DFT results

## CoCu$_{2}$Ti intermetallic [P4mm], (110) slab, 4.3 Å film
PBEsol results
average nearest-neighbor distance ⟨d$_{NN}$⟩: 2.338 Å
height difference between the highest and lowest nuclei in the film: 2.383 Å
shortest interatomic distance: 2.235 Å